r2SCAN gives a neutral iron vacancy (V(Fe)) in Fe6AlSi in P4/mmm (1b position, fractional coordinates (0, 0, 0.5), iron-rich conditions) an unrelaxed defect formation energy of 1.69 eV and a change in total magnetic moment of -2 μ_B.
r2SCAN predicts that a neutral La vacancy in La5B2N6 in C2/m (site 4i at 0.31 0 0.18, La-rich) has an unrelaxed defect formation energy of 7.83 eV.
r2SCAN gives a neutral magnesium vacancy (V(Mg)) in NaMgAs in P4/nmm (Mg-rich) an unrelaxed defect formation energy of 3.60 eV and a change in total magnetic moment of 1.8 μ_B.
r2SCAN+rVV10 gives a neutral cadmium vacancy (V(Cd)) in Cd2GeSiAs4 in I-4 (2c site (0, 0.5, 0.25), under Cd-rich conditions) an unrelaxed defect formation energy of 2.81 eV and a change in total magnetic moment of 0.0 μ_B.